* tetragonal ZrO2, substitutional Ni impurity at the Zr site (NiZr), on 1 of 8 sublattice sites: BLYP calculated widest gap near the Fermi level 2.545 eV, calculated gap between filled and empty levels 0.000 eV [experimental value: undoped ZrO2 (tetragonal, P42/nmc): band gap 5.8 eV]
* InSb5Te9 (space group P3m1): PBEsol0 (remark: doubtful) calculated widest gap near the Fermi level 0.747 eV, calculated gap between filled and empty levels 0.747 eV
* BaLaNO (space group Pmc21), P substituting for N, 6.25% P: r²SCAN calculated widest gap near the Fermi level 1.488 eV, calculated gap between filled and empty levels 1.488 eV
* CdHg2Zn2Te5 (space group P1), substitutional Sn impurity at the Zn site (SnZn) (site 2 of 2), on 1 of 6 sublattice sites: HSE calculated widest gap near the Fermi level 0.481 eV, calculated gap between filled and empty levels 0.481 eV, net spin moment of the cell 0.000 μB, largest spin moment on one atom 0.000 μB
* GeSb2Te4 (space group R3m), substitutional Li impurity at the Ge site (LiGe), on 1 of 4 sublattice sites: HSE calculated widest gap near the Fermi level 0.413 eV, calculated gap between filled and empty levels 0.000 eV
* Sc2Ag2SnS6 (space group C2/m): MS1 calculated widest gap near the Fermi level 0.928 eV, calculated gap between filled and empty levels 0.928 eV
* Cd2HgSe3 (space group R3), substitutional In impurity at the Cd site (InCd) (site 1 of 2), on 1 of 8 sublattice sites: r²SCAN calculated widest gap near the Fermi level 0.320 eV, calculated gap between filled and empty levels 0.000 eV
* RuP3 (space group P-1), Sn substituting for P (site 4 of 6), 1 in 36: HSE calculated widest gap near the Fermi level 1.436 eV, calculated gap between filled and empty levels 0.000 eV
* In3AlSb4 (space group Pm): r²SCAN calculated widest gap near the Fermi level 0.450 eV, calculated gap between filled and empty levels 0.450 eV
* thortveitite (Sc2Si2O7), substitutional Ir impurity at the Sc site (IrSc), on 1 of 6 sublattice sites: DD-r2SCANH calculated widest gap near the Fermi level 5.718 eV, calculated gap between filled and empty levels 5.718 eV
* Pb3SnSe3Te (space group Amm2), neutral Pb-on-Sn antisite (PbSn), supercell size: 32 atoms: SOGGA11-X calculated widest gap near the Fermi level 1.560 eV, calculated gap between filled and empty levels 1.560 eV
* Mg6S5Se (space group C2/m), substitutional Te impurity at the Se site (TeSe), on 1 of 6 sublattice sites: GW (G0W0@r2SCAN) calculated widest gap near the Fermi level 3.886 eV, calculated gap between filled and empty levels 3.886 eV
* tetragonal AgInS2: AM05 calculated widest gap near the Fermi level 0.412 eV, calculated gap between filled and empty levels 0.412 eV [experimental value: band gap 1.87 eV (tetragonal chalcopyrite)]
* In3Se2S (space group P3m1), P substituting for Se (site 1 of 4), 1 in 12: M08-HX (remark: doubtful) calculated widest gap near the Fermi level 1.899 eV, calculated gap between filled and empty levels 1.899 eV
* BaSrNCl (space group R3m), Pb substituting for Sr, 1 in 7: DD-r2SCANH calculated widest gap near the Fermi level 3.027 eV, calculated gap between filled and empty levels 3.027 eV
* Al2O3 (space group Pbcn), Pd substituting for Al, 1 in 16: HSE calculated widest gap near the Fermi level 2.616 eV, calculated gap between filled and empty levels 2.616 eV, net spin moment of the cell 1 μB, largest spin moment on one atom 0.593 μB [experimental value: undoped Al2O3 (sapphire, R-3c): band gap 9.0 eV (300 K)]